PET-OMAD-S (machine-learned potential) run on LiCdAs (P63mc, No. 186) finished: frequency of the lowest Γ-point optical mode (negative values denote imaginary frequencies) = 52.63 cm^-1
r2SCAN run on In2Al3N5 (R-3m, No. 166), +2% uniaxial strain along [11-20] finished: frequency of the lowest Γ-point optical mode (negative values denote imaginary frequencies) = 88.05 cm^-1, mean κ_lat (T = 300 K) = 9.166 W/m-K, lattice thermal conductivity perpendicular to the c axis at 300 K = 10.02 W/m-K, c-axis lattice thermal conductivity at 300 K = 7.461 W/m-K, mean phonon thermal conductivity κ_ph at 300 K, excluding phonon-isotope scattering = 9.174 W/m-K
HSE06 run on CsSnGaF6 (P1, No. 1), -1.2% uniaxial strain along [001] (remark: doubtful: this method may have relaxed the cell to another structure than the given one) finished: frequency of the lowest Γ-point optical mode (negative values denote imaginary frequencies) = 16.54 cm^-1
r2SCAN run on Ba2CaO3 (C2/c), +1.2% shear strain between [001] and [010] finished: frequency of the lowest Γ-point optical mode (negative values denote imaginary frequencies) = 46.53 cm^-1, relative permittivity ε_r (electronic contribution, averaged over directions) = 3.708, directionally averaged long-wavelength refractive index = 1.926